crystal, space group, system, method, remark, result
zinc-blende Si0.5Ge0.5, -, "F interstitial, an ordered alloy, charge 0, spin 1/2, about Cs symmetry, nucleus: Si with 4 Ge at 2.38 to 2.40 Å, 5.51 Å from the atom with the most spin", r2SCAN on HSE06 geometries, this charge is never the stable one, net spin on the atom (in its Voronoi cell) 0.026 electrons
4H-SiC, -, "P–C complex (P_Si–C_i), 4H polytype, charge 0, spin 1/2, on the hexagonal site of Si, about Cs symmetry, nucleus: C with 1 C at 1.40 Å and 3 Si at 1.83 to 1.88 Å, 1.4 Å from the atom with the most spin", r2SCAN on HSE06 geometries, -, net spin on the atom (in its Voronoi cell) 0.117 electrons
Si, -, "Ga–Ga complex (Ga_Si–Ga_Si), charge -1, spin 1/2, about D3d symmetry, nucleus: Si with 4 Si at 2.36 Å, 6.54 Å from the atom with the most spin, mean of 6 alike", DFT-HSE06, -, net spin on the atom (in its Voronoi cell) 0.002 electrons; net p spin on the atom (in its PAW sphere) 0.001 electrons
monoclinic HfO2, P21/c, "Au on Hf's site, charge -2, spin 1/2, about C1 symmetry, nucleus: Au with 4 O at 2.06 to 2.23 Å, part of the defect and with the most spin", DFT-HSE06, -, net spin on the atom (in its Voronoi cell) 0.553 electrons; net s spin on the atom (in its PAW sphere) -0.015 electrons; net p spin on the atom (in its PAW sphere) -0.003 electrons; net d spin on the atom (in its PAW sphere) 0.569 electrons
beta-Si3N4, P63/m, "N on Si's site, charge +2, spin 1/2, about Cs symmetry, nucleus: Si with 4 N at 1.72 to 1.73 Å, 1.72 Å from the atom with the most spin, the lower in isotropic coupling's size of 2 such", PBEsol on HSE06 geometries, -, net spin on the atom (in its Voronoi cell) 0.012 electrons
rutile SnO2, -, "Ga-for-Sn substitution, charge 0, spin 1/2, about C2v symmetry, nucleus: Sn with 6 O at 2.02 to 2.19 Å, 2.19 Å from the atom with the most spin, mean of 2 alike", DD-PBE0 on HSE06 geometries, -, net spin on the atom (in its Voronoi cell) -0.006 electrons
low quartz (SiO2), -, "O vacancy defect, charge +1, spin 1/2, about C1 symmetry, nucleus: Si with 4 O at 1.58 to 1.82 Å, part of the defect, 4.45 Å from the atom with the most spin", DD-PBE0 on HSE06 geometries, this charge is never the stable one, net spin on the atom (in its Voronoi cell) 0.001 electrons
GaP, -, "Ga vacancy defect, charge -1, spin 1, about C3v symmetry, nucleus: Ga with 4 P at 2.36 to 2.37 Å, 4.58 Å from the atom with the most spin, mean of 6 alike", DD-PBE0 on HSE06 geometries, -, net spin on the atom (in its Voronoi cell) -0.001 electrons
rutile TiO2, P42/mnm, "Cu on Ti's site, charge -2, spin 1/2, about C2h symmetry, nucleus: Cu with 6 O at 1.97 to 2.10 Å, part of the defect and with the most spin", DD-PBE0 on HSE06 geometries, -, net spin on the atom (in its Voronoi cell) 0.710 electrons
monoclinic ZrO2, P2_1/c, "N–H complex (N_O–H_i), charge -1, spin 1/2, on the O site with 3 Zr at a mean 2.09 Å, about C1 symmetry, nucleus: Zr with 7 O at 2.05 to 2.30 Å, 5.77 Å from the atom with the most spin", r2SCAN on HSE06 geometries, this charge is never the stable one, net spin on the atom (in its Voronoi cell) 0.013 electrons
GaN, -, "Fe–vacancy complex (Fe_Ga–v_N), charge +1, spin 5/2, about Cs symmetry, nucleus: Ga with 4 N at 1.94 to 1.95 Å, 3.19 Å from the atom with the most spin, mean of 2 alike", r2SCAN on HSE06 geometries, -, net spin on the atom (in its Voronoi cell) 0.013 electrons
hexagonal La2O3, P-3m1, "C on O's site, charge -1, spin 1/2, on the O site with 6 La at a mean 2.73 Å, about D3d symmetry, nucleus: C with 6 La at 2.73 to 2.74 Å, part of the defect and with the most spin", r2SCAN on HSE06 geometries, -, net spin on the atom (in its Voronoi cell) 0.793 electrons